Calculated properties

- alpha-quartz SiO2 (#154), hafnium incorporated on the silicon sublattice: DD-RSH-CAM shortest Hf–O separation, defect charge -2 1.91 angstrom, Δr(Hf) from the lattice site, q = -2 0.59 angstrom
- alpha-Ga2O3, hafnium incorporated on the gallium sublattice: DFT-r2SCAN shortest Hf–O separation, defect charge +1 2.00 angstrom, Δr(Hf) from the lattice site, q = +1 0.02 angstrom